First-principles data

InClBr2 in C2, no. 5, neutral Br_Cl defect, pure-element reservoirs, 32-atom supercell by DFT-LDA => defect formation enthalpy ΔHf 0.2 eV
In3GaAl3As7 in Imm2, no. 44, neutral V_As defect (site 6 of 7), pure-element reservoirs, 28-atom supercell by DFT (PBEsol) => defect formation enthalpy ΔHf 2.7 eV
Ba2ScHfO6 in Fm-3m, neutral Sc-on-Ba antisite, 30-atom cell, from the pure elements by r2SCAN meta-GGA => defect formation enthalpy ΔHf -1.8 eV
CdHg2STe2 in C2, neutral Cd vacancy, 24-atom cell, from the pure elements by MACE-MPA-0+D3(BJ) (machine-learned potential) => defect formation enthalpy ΔHf 1.7 eV
Au5Ag2Zn5 in C2/m, no. 12, neutral V_Au defect (next to 2 Ag, 3 Au and 7 Zn), pure-element reservoirs, 36-atom supercell by HSE06 hybrid DFT (remark: doubtful: it includes the strain energy of another functional's geometry) => defect formation enthalpy ΔHf 0.9 eV
GeSi11 in P31m, no. 157, neutral V_Si defect (site 4 of 5), 36-site supercell, μ_Ge at the Ge-rich limit by DFT (PBEsol) => defect formation enthalpy ΔHf 3.4 eV
B3NPAs in Cm, neutral B-on-As antisite, 24-atom cell, from the pure elements by OFR2 (remark: doubtful: it includes the strain energy of another functional's geometry) => defect formation enthalpy ΔHf 0.2 eV
Ir3Rh2 in I4/mmm, neutral Ir vacancy (next to 4 Ir and 8 Rh), 25-atom cell, Rh-rich by r2SCAN meta-GGA => defect formation enthalpy ΔHf 1.5 eV
Hf5ZrC3N3 in P3m1, neutral N vacancy (site 1 of 3), 36-atom cell, from the pure elements by PET-OMat-S (machine-learned potential) => defect formation enthalpy ΔHf 3.2 eV
Pd3SbO8 in R-3m, neutral Sb-on-Pd antisite, 24-atom cell, from the pure elements by r2SCAN meta-GGA => defect formation enthalpy ΔHf -2.7 eV
FeCoPtNi5 in P4/mmm, no. 123, neutral V_Ni defect (next to 4 Fe and 8 Ni), pure-element reservoirs, 32-atom supercell by r2SCAN meta-GGA (remark: doubtful: it includes the strain energy of another functional's geometry) => defect formation enthalpy ΔHf 1.5 eV
Ta2Pd in Fmmm, no. 69, neutral Ta_Pd defect, 27-site supercell, μ_Ta at the Ta-rich limit by r2SCAN+rVV10+SOC (remark: doubtful: it includes the strain energy of another functional's geometry) => defect formation enthalpy ΔHf 1.0 eV